First-principles data

| compound | symmetry | system | theory | remark | result | lab value |
|---|---|---|---|---|---|---|
| AuGa2 | P-3m1 | - | DFT-PBE | - | DOS near E_F (about ±0.2 eV) 0.347 states/eV per atom; G_H 22.95 GPa; Young's modulus (Voigt–Reuss–Hill average) 61.64 GPa; C11 73.75 GPa; C12 43.69 GPa; C13 70.37 GPa | - |
| cubic La3PbN | Pm-3m, no. 221 | at 1 GPa | PBE+D3 | - | DOS near E_F (about ±0.2 eV) 0.676 states/eV per atom | - |
| monoclinic WP2 | C2/m, no. 12 | -1.5% biaxial strain in the (001) plane | DFT-PBE | - | DOS near E_F (about ±0.2 eV) 0.267 states/eV per atom; E_strain 7.712 meV atom⁻¹; average in-plane stress (σ_xx + σ_yy)/2 (tensile > 0) -5.627 GPa | - |
| tetragonal ordered Ni3Ge0.5Si0.5 | P4/mmm, no. 123 | -2.4% biaxial strain in the (001) plane | DFT-PBEsol | doubtful | DOS near E_F (about ±0.2 eV) 0.429 states/eV per atom | - |
| tetragonal Y4AlN5 | I4/mmm, no. 139 | on the lattice of Sc4AlN5 | DFT-PBEsol | doubtful | DOS near E_F (about ±0.2 eV) 0.046 states/eV per atom | - |
| Ni2Cu2N | P4/mmm | +1.6% uniaxial strain along [110], other dimensions held | DFT-PBEsol | doubtful | DOS near E_F (about ±0.2 eV) 0.676 states/eV per atom; spin polarization near the Fermi level -35.69 % | - |
| NiFe | P4/nmm | -1% biaxial strain in the (110) plane | WC | - | DOS near E_F (about ±0.2 eV) 0.920 states/eV per atom; average band velocity magnitude at E_F 3.011 10⁵ m/s; spin polarization near the Fermi level -36.74 %; highest spin moment of any atom 2.527 μ_B | unstrained Fe0.5Ni0.5 (alloy, Fm-3m): ordered moment 2.6 μB (for Fe, neutron diffraction and magnetometry) |
| TiSSe | P3m1 | - | rev-vdW-DF2 | - | DOS near E_F (about ±0.2 eV) 0.279 states/eV per atom | - |